DFT results

Formula & Space group & Case & Method & Computed smallest direct gap [eV] \\
\hline
SnCd₂GeO₆ & R3, rhombohedral & fixed Cu₂SnGeO₆ cell & AM05+U & 1.710 \\
TiHfPb₂O₆ & Pmm2, orthorhombic & +0.5% equibiaxial strain in (001) & HSE & 3.660 \\
Na2CaOF2 & P4/mmm & +1% biaxial strain in the (001) plane, other dimensions held & GGA-PBE & 2.163 \\
BiSbS₂I₂ & Pmn2₁, orthorhombic & +0.5% [100] uniaxial strain & GW (G0W0 from PBE) & 2.276 \\